DFT results

r2SCAN meta-GGA run on MgZn₇O₈ (P3m1, no. 156) finished: phonon contribution to the Helmholtz free energy (T = 50 K) = 61 meV atom⁻¹, phonon contribution to the Helmholtz free energy (T = 100 K) = 59 meV atom⁻¹, phonon contribution to the Helmholtz free energy (T = 200 K) = 49 meV atom⁻¹, phonon contribution to the Helmholtz free energy (T = 298 K) = 31 meV atom⁻¹, phonon contribution to the Helmholtz free energy (T = 600 K) = -61 meV atom⁻¹, phonon contribution to the Helmholtz free energy (T = 1000 K) = -240 meV atom⁻¹
r2SCAN+U and HSE06 run on FeCr(PO₄)₂ (P2₁/m, no. 11) finished: wavenumber of the most intense infrared band = 1099 cm⁻¹, absolute infrared intensity of the most intense band = 2613 km/mol, combined IR intensity of all vibrational modes = 10959 km/mol, maximum polar-mode LO frequency ω_LO = 1252 cm⁻¹
r2SCAN meta-GGA run on SrRuTeO6 (P312) finished: average phonon frequency of the Sr atoms = 123 cm⁻¹, average phonon frequency of the Ru atoms = 251 cm⁻¹, average phonon frequency of the Te atoms = 235 cm⁻¹, average phonon frequency of the O atoms = 439 cm⁻¹
r2SCAN+rVV10 run on NaLuCl₄ (Pbcn, no. 60) finished: Na RMS displacement per axis at 0 K = 0.076 angstrom, Lu RMS displacement per axis at 0 K = 0.040 angstrom, Cl RMS displacement per axis at 0 K = 0.064 angstrom
HSE06 hybrid DFT run on BaAu₂O₂ (I4₁/amd, no. 141) finished: clamped-ion dielectric permittivity ε(∞) = 5.42, refractive index = 2.33, Δn = 0.014, reflectance in the transparent region below the gap = 0.159, electronic polarizability α_e = 13.6 Å³ per formula unit
r2SCAN meta-GGA run on Co₂AlSi₂ (P3̄m1, no. 164), temperature: 600 K finished: cubic anharmonic force as a percentage of the harmonic force at classical thermal displacements = 21, percent of heat-carrying phonon scattering due to four-phonon processes = 8, off-diagonal contribution to lattice thermal conductivity in percent = 4
r2SCAN and r2SCAN+rVV10 run on alpha-titanium nitride bromide finished: maximum polar-mode LO frequency ω_LO = 735 cm⁻¹
r2SCAN meta-GGA run on CaCu5-type SrCu₅ (P6/mmm, no. 191) finished: electron–phonon coupling constant λ = 0.29, proportion of the total e-ph coupling strength λ carried by the three lowest-lying branches = 29 %, superconducting transition temperature = 0.00 K, superconducting Tc from anisotropic theory = 0.00 K, γ (with electron-phonon mass enhancement) = 8.3 mJ/(K² mol of formula units), N(E_F) for both spins = 0.45 per eV per atom
r2SCAN meta-GGA run on Na₂Mg(SeO₄)₂·2H₂O (P1̄, no. 2) finished: constant-volume specific heat (Cv, 298 K) = 0.775 J/g·K
r2SCAN+rVV10 run on Ba2SrAl2As4 (C2/m), at 600 K finished: lattice thermal conductivity (k_L) = 1.3 W/m·K, lattice thermal conductivity κ_l in the absence of isotopic disorder = 1.3 W/m·K, lattice thermal conductivity including grain-boundary scattering (100 nm grains) = 1.1 W/m·K, phonon thermal diffusivity = 0.89 mm²/s, volumetric heat capacity at constant volume = 1.46 MJ/(m³ K), heat-capacity-weighted phonon–phonon linewidth in per cent of frequency = 3.3
r2SCAN meta-GGA run on K₄Al₃Si₃O₁₂ (P4̄3n, no. 218), temperature: 600 K finished: cubic anharmonic force as a percentage of the harmonic force at classical thermal displacements = 21, percent of heat-carrying phonon scattering due to four-phonon processes = 18, off-diagonal contribution to lattice thermal conductivity in percent = 47
HSE06 + spin-orbit coupling run on RuMo₂Se₄ (P1̄, no. 2) finished: intrinsic S at 600 K = 133 μV K⁻¹, intrinsic S at 900 K = 119 μV K⁻¹
r2SCAN+U run on MnV₂O₅ (Cmcm, no. 63) (remark: without LO-TO splitting) finished: highest optical phonon frequency at Γ = 774 cm⁻¹
r2SCAN + spin-orbit coupling run on Ag₃SnP₇ (P2₁/m, no. 11), positive charge carriers (holes) (remark: The undoped crystal's own electrons and holes change the coefficient by 10 μV/K or more up to 10¹⁸ per cm³ at 600 K and up to 10¹⁹ at 900 K, and the second set's often at heavier doping and lower temperature too. Those values hang on the gap, and on giving electrons and holes the same relaxation time. r2SCAN usually makes a gap too narrow. HSE06 gives these bands a gap of 1.09 eV) finished: maximum power factor divided by relaxation time at 300 K = 8.6 ×10¹⁰ W/(m K² s), maximum power factor divided by relaxation time at 600 K = 25 ×10¹⁰ W/(m K² s), maximum power factor divided by relaxation time at 900 K = 39 ×10¹⁰ W/(m K² s)
r2SCAN meta-GGA run on BaAg₂SiSeS₃ (Cm, no. 8) finished: mean onsite force constant of the silver atoms = 39 N/m, mean onsite force constant of the barium atoms = 57 N/m, mean onsite force constant of the silicon atoms = 284 N/m, mean onsite force constant of the selenium atoms = 125 N/m, mean onsite force constant of the sulfur atoms = 132 N/m
r2SCAN meta-GGA run on KSrAsO₄·8H₂O (I4₁md, no. 109) finished: average phonon frequency of the K atoms = 133 cm⁻¹, average phonon frequency of the Sr atoms = 128 cm⁻¹, average phonon frequency of the H atoms = 1700 cm⁻¹, average phonon frequency of the As atoms = 319 cm⁻¹, average phonon frequency of the O atoms = 388 cm⁻¹